PET-OMAD-S (machine-learned potential) predicts that a sheet of TaWSe4 (both in-plane lattice constants changed by +1.5%) has an energy relative to the unstrained cell of 5.534 meV/atom and a mean in-plane stress, positive in tension of 1.791 N/m. r2SCAN meta-GGA gives orthorhombic Ga2AlAs3 in Imm2, orthorhombic (under biaxial strain of +0.75% in the (001) plane) an energy relative to the unstrained cell of 0.965 meV/atom and a mean in-plane stress, positive in tension of 0.898 GPa. PET-MAD-S 1.6 (machine-learned potential) gives monoclinic Al3B5As8 in Cm, monoclinic (under biaxial strain of -1% in the (010) plane) an energy relative to the unstrained cell of 2.231 meV/atom and a mean in-plane stress, positive in tension of -2.147 GPa. AIREBO (force field) predicts that a sheet of C (carbon) (in-plane uniaxial ε = -0.5%, ⊥ shortest lattice translation) has an energy relative to the unstrained cell of 0.556 meV/atom and a uniaxial stress, positive in tension of -1.420 N/m. DFT (PBE) predicts that β-FeB in Pnma (-1.2% biaxial strain in the (001) plane) (remark: doubtful) has an energy relative to the unstrained cell of 3.714 meV/atom. MEAM (force field) gives MnFe2Ni9 in P4/mmm (+0.8% biaxial strain in the (001) plane) an energy relative to the unstrained cell of 1.149 meV/atom and a mean in-plane stress, positive in tension of 2.022 GPa. GFN1-xTB (tight binding) predicts that trigonal ordered In0.5Ga0.5N in P3m1, trigonal (uniaxial ε_[1-100] = +2.4%, ε_⊥ = 0) has an energy relative to the unstrained cell of 3.546 meV/atom and a uniaxial stress, positive in tension of 3.115 GPa. DFT (PBEsol) gives tetragonal ordered Cd0.8Hg0.2Se in I-4m2, tetragonal (under biaxial strain of +1% in the (100) plane) an energy relative to the unstrained cell of 1.176 meV/atom and a mean in-plane stress, positive in tension of 0.764 GPa. PET-OMAD-S (machine-learned potential) gives tetragonal RhCuAl4 in I422, tetragonal (uniaxially strained by +1.2% along [001]) an energy relative to the unstrained cell of 0.890 meV/atom and a uniaxial stress, positive in tension of 1.523 GPa. PET-OMat-S (machine-learned potential) gives orthorhombic Zr2TaCo2Si3 in Cmc21, orthorhombic (under biaxial strain of +1.6% in the (001) plane) an energy relative to the unstrained cell of 7.699 meV/atom and a mean in-plane stress, positive in tension of 5.091 GPa. MACE-MPA-0 (machine-learned potential) gives monoclinic HfTi2SiO8 in C2/m, monoclinic (under biaxial strain of +2% in the (001) plane) an energy relative to the unstrained cell of 8.868 meV/atom and a mean in-plane stress, positive in tension of 6.817 GPa. rigid-ion Morse (force field) predicts that tetragonal CaZnO2 in P-4m2, tetragonal (under biaxial strain of -1.5% in the (001) plane) (remark: doubtful: it relaxed to a cell whose proportions differ from the given one's by over 8%) has an energy relative to the unstrained cell of 4.694 meV/atom and a mean in-plane stress, positive in tension of -3.664 GPa.